Calculated properties

- modified H:Si(110), 1 ML H on top Si sites plus 6.4 H per nm², recoil ejection of H from the surface, kick along the outward normal to the H atom, which has 1 H-Si bond to the surface and is outermost, 1.25 nm² cell at 0 K: r2SCAN molecular dynamics (remark: not checked against measurements) est. post-escape outward K.E. of H (recoil energy 4.058 eV) 0.11 eV, est. post-escape outward K.E. of H (recoil energy 5.649 eV) 1.75 eV